Calculated properties

Calculations on hexagonal tantalum molybdenum arsenide (TaMoAs₂) (P6̄m2, #187) with r²SCAN yield a calculated density of 10.58 g/cm3, a formation energy with respect to competing phases of 65 meV per atom, an E_coh of 5.22 eV/atom and an electronic density of states at the Fermi level N(EF) of 0.54 per eV per atom.
With r²SCAN, we obtain for monoclinic Ca-Ag-Al compound CaAg₁₁Al (C2/m, #12) a calculated density of 8.58 g/cm3, a formation energy with respect to competing phases of 15 meV per atom, an E_coh of 2.95 eV/atom and an electronic density of states at the Fermi level N(EF) of 0.29 per eV per atom.
Calculations on MgCo2O4 (Pnma) with r²SCAN yield a calculated density of 5.77 g/cm3, a formation energy with respect to competing phases of 67 meV per atom and an E_coh of 4.99 eV/atom.
Calculations on cubic barium gallium niobium oxide (Ba₂GaNbO₆) (Fm3̄m, #225) with r²SCAN yield a calculated density of 6.75 g/cm3, a formation energy with respect to competing phases of -5 meV per atom and an E_coh of 5.98 eV/atom.
With r²SCAN, we obtain for tetragonal zirconium tin oxide (Zr₃SnO₈) (I4̄2m, #121) a calculated density of 6.32 g/cm3, a formation energy with respect to competing phases of 54 meV per atom and an E_coh of 6.81 eV/atom.
Calculations on hexagonal lithium barium indium telluride (LiBa₂InTe₃) (P6₃mc, #186) with r2SCAN+rVV10 yield a calculated density of 5.11 g/cm3, a formation energy with respect to competing phases of 78 meV per atom and an E_coh of 3.76 eV/atom.
Calculations on monoclinic MgSnVO₃F₃ (P2₁/c, #14) with r²SCAN yield a calculated density of 4.85 g/cm3, a formation energy with respect to competing phases of 20 meV per atom and an E_coh of 5.18 eV/atom.
Calculations on rhombohedral MoBO₃ (R3̄c, #167) with r²SCAN yield a calculated density of 5.13 g/cm3, a formation energy with respect to competing phases of 56 meV per atom and an E_coh of 6.23 eV/atom.
With r2SCAN+rVV10, we obtain for trigonal Na-Mg-Bi compound NaMg₂Bi₂ (P3̄m1, #164) a calculated density of 5.46 g/cm3, an E_coh of 2.29 eV/atom and an electronic density of states at the Fermi level N(EF) of 0.629 per eV per atom.
With r²SCAN, we obtain for trigonal zinc tantalum oxide (Zn₄Ta₂O₉) (P3̄c1, #165) a calculated density of 7.77 g/cm3, a formation energy with respect to competing phases of 31 meV per atom and an E_coh of 5.46 eV/atom.
Calculations on cubic Li-Cu-Al compound Li₁₆Cu₅Al₁₁ (F4̄3m, #216) with PBEsol yield a calculated density of 2.66 g/cm3, a formation energy with respect to competing phases of 8 meV per atom and an electronic density of states at the Fermi level N(EF) of 0.24 per eV per atom.
Calculations on Ra3GaN3 (Pnma) with r²SCAN yield a calculated density of 7.46 g/cm3, a formation energy with respect to competing phases of 42 meV per atom and an E_coh of 3.57 eV/atom.
With r²SCAN, we obtain for tetragonal Cr-Ni compound CrNi (P4/mmm, #123) a calculated density of 7.89 g/cm3, a formation energy with respect to competing phases of 3 meV per atom, an E_coh of 4.07 eV/atom and an electronic density of states at the Fermi level N(EF) of 0.80 per eV per atom.
Calculations on monoclinic zirconium titanium nitride (Zr₅TiN₆) (C2/m, #12) with r²SCAN yield a calculated density of 6.97 g/cm3, a formation energy with respect to competing phases of 44 meV per atom, an E_coh of 7.05 eV/atom and an electronic density of states at the Fermi level N(EF) of 0.36 per eV per atom.
With r2SCAN+rVV10, we obtain for monoclinic Se₈S (C2, #5) a calculated density of 4.59 g/cm3, a formation energy with respect to competing phases of 13 meV per atom and an E_coh of 2.73 eV/atom.
Calculations on tetragonal Cu-Au-Ga compound Cu₂AuGa₈ (P4/mmm, #123) with r²SCAN yield a calculated density of 7.67 g/cm3, a formation energy with respect to competing phases of 45 meV per atom, an E_coh of 3.15 eV/atom and an electronic density of states at the Fermi level N(EF) of 0.28 per eV per atom.